Ca6ZnAl [I4/mmm], (100) surface, 7.9 Å film | DFT-PBEsol (remark: doubtful) | near-Fermi-level density of states (DOS, window half-width ≈ 0.2 eV) 1.060 states/eV per atom